Computed values

The reaction Si-H* + CoCp2 → Si-Co(C5H5)* + CpH (ligand exchange on a hydrogen-ended surface) on silicon (100)-(2×1) surface, dimer dangling bonds each saturated by one H (surface supercell of 1.18 nm²) was studied in RPBE//r²SCAN+rVV10 (remark: not checked against measurements), where its reactant adsorption energy (negative if bound) equals 0.27 eV, its reaction energy from separated reactants to separated products, best site found equals 0.82 eV and its reaction energy ΔE, separated reactants → adsorbed products (before desorption) equals 1.39 eV.
The etch step (*O)2SiF2 + HF(g) → (*O)SiF3 + *OH (HF breaking the Si-O back bond, with a neighbouring group of the surface as the proton's relay; once the site has reacted with 1 HF) on amorphous SiO₂ surface with 4.1 OH nm⁻² (Si site with initial d(Si–F) = 1.57, 1.57 Å and d(Si–O) = 1.61, 1.61 Å, 1.45 nm² supercell) was studied in ωB97M-V//r²SCAN+rVV10 with a CCSD(T) cluster correction (remark: not checked against measurements; one patch of a glass that a learned potential made; one site of one small amorphous model; the surface is metastable, as it has a lower form), where its reactant adsorption energy before reaction (negative means binding) equals -0.71 eV and its reaction energy with the separated reactants as the zero of energy equals -0.54 eV.